N vacancy near the interface of Si3N4 deposited on the polar faces of Al0.25Ga0.75N, 1.2 Å into the amorphous Si3N4 from interface 1, the metal face, (0001), of Al0.25Ga0.75N against Si3N4, at a site bonded to 1 Ga + 2 Si by hybrid DFT (HSE06) (remark: one site in one model; this method missed its lab check) -> +3/+1 CTL relative to the Al0.25Ga0.75N VBM 1.03 eV, thermodynamic transition level (+3/+1), energy below the conduction band edge of Al0.25Ga0.75N 2.69 eV, +3/+1 trap level above the valence band edge of amorphous Si3N4 0.35 eV, trap depth below the conduction band of amorphous Si3N4, +3/+1 transition 4.10 eV
O vacancy close to the Al0.25Ga0.75N(0001)/Al2O3 interface, 1.1 Å from interface 1 into the amorphous Al2O3 layer, Ga-polar Al0.25Ga0.75N(0001) in contact with a-Al2O3, site with 2 Al, 1 Ga nearest neighbours by hybrid DFT (HSE06) (remark: one site in one model; a metastable level; a lower structure may be missing; this method missed its lab check) -> +2/+1 CTL relative to the Al0.25Ga0.75N VBM 2.61 eV, thermodynamic transition level (+2/+1), energy below the conduction band edge of Al0.25Ga0.75N 1.10 eV, +2/+1 trap level above the valence band edge of amorphous Al2O3 2.92 eV, trap depth below the conduction band of amorphous Al2O3, +2/+1 transition 2.51 eV